DFT results

BeCO₃ in P4₂/mnm
functional: r²SCAN
formation energy: -2.0 eV per atom
expt.: BeCO3 (phase not stated): formation enthalpy -1024 kJ/mol, or -2.123 eV/atom